First-principles data

At the PBE0 level, monoclinic CsAlS₂ in C2/c shows a calculated band gap of 5.23 eV.
According to r2SCAN, monoclinic ordered Sn₀.₂Si₀.₇Ge₀.₁ in Cm has a mean distance from Si to its 4 nearest neighbours of 2.439 Å and a mean distance from Ge to its 4 nearest neighbours of 2.426 Å.
At the HSE06 level, GaVO4 in F-43m shows a density of 2.320 g/cm³, a mean distance to the nearest neighbour of 1.707 Å, a lattice constant a of 8.086 Å and a mean distance from the Ga site to its 4 nearest neighbours of 1.817 Å.
According to PBEsol, orthorhombic Li₂CuBi in Cmcm (remark: without LO-TO splitting) has a highest zone-center phonon frequency of 360 cm⁻¹.